DFT results

Calculations on a Si atom (in C3H9NSi; bonded to N and C, and to O of the surface) of the adsorbed product of the step O-SiMe2(NMe2)* + H → O-SiMe(NMe2)* + CH4 (earlier: SiMe2(NMe2)2 binds at O-H and loses NMe2 as HNMe2) on OH-terminated α-cristobalite SiO2(101) bearing 4.9 single Si–OH groups per square nanometer (0.61 nm⁻² coverage) with PBEsol ΔSCF on r²SCAN+rVV10 geometries (remark: not checked against measurements; the product may have lower forms) yield a ΔE_b(Si 2p3/2) vs. gas-phase (CH3)2Si[N(CH3)2]2 (Si bonded to 2 N and 2 C) of 1.03 eV.